According to r²SCAN, orthorhombic Ge1 Ni4 Sb1 (space group Cmcm) has a plasma energy of 3.43 eV, an rms electron group velocity at EF of 3.11 ×10⁵ m/s, a product of resistivity and mean free path of 14.9 ×10⁻¹⁶ Ω m², a lowest plasma frequency ωp of 2.84 eV, a max. plasma freq. of 3.79 eV and an electrical resistivity times electron mean free path (ρ·λ) for transport along the best axis of 11.3 ×10⁻¹⁶ Ω m².
According to r²SCAN, orthorhombic intermetallic Sr₃Zn₃In (space group Cmcm) has a volume-normalised absorption cross-section of a small spherical particle in water over 400–700 nm of 28 μm²/μm³ and a volume-normalised absorption cross-section of a small spherical particle in water over 700–1350 nm of 5.0 μm²/μm³.
According to r²SCAN, tetragonal YNiZnSi₂ (yttrium nickel zinc silicide) (space group I4̄m2) has a ⟨V_Bader⟩(Y) of 14.8 Å3, a ⟨V_Bader⟩(Ni) of 14.6 Å3, a ⟨V_Bader⟩(Zn) of 13.4 Å3 and a ⟨V_Bader⟩(Si) of 17.7 Å3.
At the r²SCAN level, Sc4Ga3Ge (space group Pmm2) shows a magnetisation μ0M of 0.033 T and a P(EF) of 1 %.